DFT results

compound	system	theory	result
Sc substituting for one Si atom at a depth of 0.5 Å in Si-terminated tetragonal MoSi2(112)	relaxed Sc position: off-site	rev-vdW-DF2	vertical position of Sc above the clean surface's outermost atoms 0.59 Å; off-site relaxation distance of scandium 1.72 Å; shortest Sc–Si distance 2.57 Å; shortest Sc–Mo distance 2.90 Å; net charge on scandium (Bader partitioning) 1.32 e; maximum atomic displacement d_max in the host 1.17 Å
scandium substituted for one aluminum atom 2.7 Å beneath the aluminum-terminated (110) surface of gamma TiAl	hkl relative to the axes of the 4-atom unit cell	rev-vdW-DF2	vertical position of Sc above the clean surface's outermost atoms -2.65 Å; off-site relaxation distance of scandium 0.09 Å; shortest Sc–Al distance 2.80 Å; shortest Sc–Ti distance 2.88 Å; net charge on scandium (Bader partitioning) 0.95 e; maximum atomic displacement d_max in the host 0.15 Å
scandium incorporated substitutionally at one lattice site 4.0 Å into ferromagnetic cobalt from its (0001) surface	-	rev-vdW-DF2	vertical position of Sc above the clean surface's outermost atoms -3.92 Å; off-site relaxation distance of scandium 0.05 Å; shortest Sc–Co distance 2.54 Å; net charge on scandium (Bader partitioning) 1.26 e; change in the slab's magnetic moment -3.6 μB; maximum atomic displacement d_max in the host 0.16 Å